With optB88-vdW, we obtain for V5W3Pd4 (Imm2) (remark: doubtful: it includes the strain energy of another functional's geometry) an energy per atom referenced to the I4mm-ordered phase with 50% unlike pairs of -74.93 meV per atom.